We ran r2SCAN+rVV10 on Cs₅BiWO₃ [No. 36] (remark: the magnetic order is undecided) and found that its total magnetic moment per atom is 0.07 μ_B/atom.
When CaO [P4/mmm] is calculated with DFT (r2SCAN), the density ρ is 3.18 g/cm3, the E_hull (compound itself excluded from the hull) is 83 meV atom⁻¹ and the atomization energy per atom is 5.60 eV per atom. Experimentally, CaO (cubic, Fm-3m) has a cohesive energy of 5.5 eV per atom (atomization enthalpy at 298 K, thermochemical cycle). Experimentally, CaO (lime, cubic, Fm-3m) has a density of 3.4 g/cm³.
We ran DFT (r2SCAN) on ScHf3C4 [Pm-3m] and found that its bulk elastic modulus is 225 GPa.
When RbIrSe₂ [No. 166] is calculated with r2SCAN+rVV10, the ΔHf is -0.74 eV per atom.
When the (110) surface of RhSbSe [P213] is calculated with r2SCAN+rVV10, the E_surf is 1.52 J/m^2.
When the (0001) surface of NaNiVO4 [R-3] is calculated with r2SCAN+U, the E_surf is 0.34 J/m^2.
When Zn2SeS [P-4m2] is calculated with hybrid DFT (HSE06), the calculated direct gap Eg^dir is 2.82 eV.
We ran DFT (r2SCAN) on CoNiSi₂ [No. 31] (remark: the magnetic order is undecided) and found that its largest atomic magnetic moment is 0.18 μ_B, its magnetization is 0.04 T, its abs((N_↑ − N_↓)/(N_↑ + N_↓)) at EF is 8 % and its energy of the lowest non-ferromagnetic order relative to the ferromagnetic state is 1 meV per magnetic atom.
We ran r2SCAN+rVV10 on KSrCa₃Co₈GaGe₇ [No. 107] and found that its bulk elastic modulus is 41 GPa.
When Ta₄₈Ge₁₅Se [No. 1] is calculated with DFT (r2SCAN), the total magnetic moment per atom is 0.00 μ_B/atom.
We ran r2SCAN+U on MgV₂Si₄O₁₀(OH)F [No. 2] and found that its mean atomic volume is 11.7 Å^3/atom.
When KCuThS₃ [No. 63] is calculated with DFT (r2SCAN), the total magnetic moment per atom is 0.00 μ_B/atom.